Task: estimate the DFT-HSE06 result for a (100)-oriented CoGa2 surface [No. 139] (7.9-Å-thick slab).
Answer: vacuum work function 4.50 eV

Task: estimate the DFT-r2SCAN result for a (100)-oriented LaRhGa surface [No. 129] (4.3-Å-thick slab).
Answer: vacuum work function 3.34 eV

Task: estimate the DFT-HSE06 result for a (110) film of Nb5Pd4As4 (about 7 Å thick).
Answer: vacuum work function 4.16 eV

Q: What does vdW-DF3-opt2 give for a (100)-oriented BaAg4Sb2 surface [No. 136] (8.5-Å-thick slab)?
A: The vacuum work function is 4.29 eV.

Q: What does DFT-PBEsol give for a (0001) surface slab of Sc4Pd2Ag (around 15 Å in thickness, indices relative to the ordered structure's axes, outermost Sc exchanged for Lu)?
A: The vacuum work function is 2.65 eV.

Q: What does DFT-r2SCAN give for a (100)-oriented SrIn2Bi surface [No. 59] (4.9-Å-thick slab)?
A: The vacuum work function is 3.96 eV.

Task: estimate the HSE12s result for the (11-20) surface of Zr2WVC4 [R3m] (7.9 Å film).
Answer: vacuum work function 3.51 eV

Task: estimate the r2SCAN+SOC result for a (100)-oriented CaPtSiGe2 surface [No. 107] (8.7-Å-thick slab).
Answer: vacuum work function 4.28 eV

Q: What does BEEF-vdW give for a (10-11)-oriented Ba2CuZn surface [No. 194] (11.2-Å-thick slab)?
A: The vacuum work function is 2.48 eV.

Task: estimate the vdW-DF2 result for a (11-20) surface slab of Mg2Pd3Sb (around 9 Å in thickness, indices relative to the ordered structure's axes, outermost Mg exchanged for Cd).
Answer: vacuum work function 4.70 eV

Q: What does vdW-DF-C09 give for a (110)-oriented Ir2CoPt surface [No. 99] (7.6-Å-thick slab)?
A: The vacuum work function is 5.16 eV.

Q: What does DFT-r2SCAN give for a (110)-oriented L21 Ni2CuSb surface (6.3-Å-thick slab)?
A: The vacuum work function is 4.65 eV.